Calculated properties

crystal  space group  case  functional  result
BaCd4Al12Se9S12  Cmm2  v_{Cd} (q = 0)  r2SCAN+rVV10  net magnetic moment of the vacancy supercell relative to the pristine supercell 0.00 μ_B
Ta6BCN  P312  -  r²SCAN  formation energy per atom -0.76 eV atom⁻¹